Calculated properties

compound; symmetry; functional; result
K1 Pa1 S1 Se2; P4/mmm; r2SCAN+rVV10; "electron effective mass in the ab plane 5.8 m_e; electron effective mass along c 3.4 m_e"
B2 O16 S4 Zn1; P21/c; r2SCAN; "me* (12° from [001]) 0.64 m_e; b-axis electron effective mass 0.76 m_e; mn* at 12° to the bc-plane normal 0.96 m_e"